DFT results

| formula | space group | case | functional | remark | result |
|---|---|---|---|---|---|
| ScMnGe | I4/mmm | (001)-oriented surface, 20.1 Å thin film | HSE06 | doubtful: the cells may be in different spin or electronic states, so their differences needn't come from the stated change | electronic DOS in a window of about ±0.2 eV centered on the Fermi energy 0.452 states/eV per atom; spin polarisation near the Fermi level -23.92 %; highest spin moment of any atom 3.790 μ_B |
| SnMoSe4 | - | Cl substituting for Se (next to 2 Mo and 1 Sn) in a sheet, 1 in 24 | r2SCAN | - | lattice parameter along the a axis 3.508 Å; cell length b 6.564 Å; thickness between the outermost atoms 4.089 Å; areal strain based on area per atom 1.396 % |
| ZrTiSnS₆ | - | neutral tin vacancy in a sheet, calculated in a cell of 36 atoms | PBEsol | - | EA 5.8 eV |
| Pb₃SnSe₃Te | P4mm | (110)-oriented surface, 15.7 Å thin film | PBEsol | - | EA 4.0 eV |
| La2Zn2In | P4/mbm | (100) surface, 7.2 Å film | AM05 | doubtful: it includes the strain energy of another functional's geometry | surface energy γ 1.2 J/m2 |
| H2Cd2O3 | - | sheet | PBEsol | - | E_vac − E_VBM 3.7 eV |
| Mg₄Zn₃ | R3̄ | copper at the magnesium position (next to 8 Mg and 6 Zn), sublattice concentration 1/16 | r2SCAN | - | ΔE_sub -0.3 eV |
| Sb₄STe₅ | - | neutral antimony vacancy (next to 2 S and 4 Te) in a sheet, calculated in a cell of 40 atoms | PBEsol | - | electron work function 4.3 eV |
| TiMn₂Al | Fm3̄m | (110)-oriented surface, 4.2 Å thin film | PET-OMat-S (machine-learned potential) | - | surface energy γ 1.9 J/m2 |
| Pt2Pd7 | P-31m | - | r2SCAN | - | lattice parameter along the a axis 4.788 Å; lattice constant c 6.788 Å |
| Cu3Zn | P63/mmc | Au substituting for Zn, 1 in 6 | PBEsol | - | electronic DOS in a window of about ±0.4 eV centered on the Fermi energy 0.267 states/eV per atom |
| Hg₇ZnSe₃Te₅ | Cm | neutral mercury vacancy (site 2 of 7), 48-atom cell, chemical potentials of the pure elements | HSE06 | - | E_f 2.4 eV |
| Mn₃CoNi₄Al₈ | I4/mmm | - | r2SCAN | doubtful | K0 119 GPa |
| CdSiP₂ | I4̄2d | tellurium at the phosphorus position, sublattice concentration 1/16 | r2SCAN | - | ΔE_sub 1.6 eV |
| ScIn₂GaN₄ | C2/m | (010)-oriented surface, 6.4 Å thin film | r2SCAN | - | calculated minimum direct band gap 0.500 eV |
| La₅In₂As | I4/mcm | antimony at the arsenic position, sublattice concentration 1/4 | r2SCAN | - | ΔE_sub 0.0 eV |
| Th₂Ge | I4/mcm | (101)-oriented surface, 9.3 Å thin film | r2SCAN+rVV10 | - | electronic DOS in a window of about ±0.2 eV centered on the Fermi energy 0.967 states/eV per atom |
| HfTi₂VSe₈ | P2/m | - | PBEsol | doubtful: it includes the strain energy of another functional's geometry | enthalpy of formation -1.1 eV per atom |
| Fe₂PtNi₄ | Cm | - | HSE06 | doubtful: it includes the strain energy of another functional's geometry | enthalpy of formation -0.3 eV per atom |
| Pb2AsI | R3m | neutral H interstitial, 28-atom cell, from the pure elements | HSE06 | doubtful: it includes the strain energy of another functional's geometry | E_f 0.8 eV |
| Pt2AuAg3 | P-3m1 | - | r2SCAN+D3(BJ) | - | electronic DOS in a window of about ±0.4 eV centered on the Fermi energy 0.341 states/eV per atom |
| NbV₃Mo₂Si₄ | Amm2 | - | HSE06 | - | average volume per atom 14 Å^3/atom |
| CaAg₂S₂ | P3̄m1 | (112̄0)-oriented surface, 10.3 Å thin film | r2SCAN | - | E_vac − E_VBM 4.9 eV |
| BaAuNiSn₂ | - | (100)-oriented slab, thickness ≈ 9 Å, indices referred to the ordered cell, Ge substituted for the outermost Sn | HSE12s | - | electronic DOS in a window of about ±0.2 eV centered on the Fermi energy 0.526 states/eV per atom |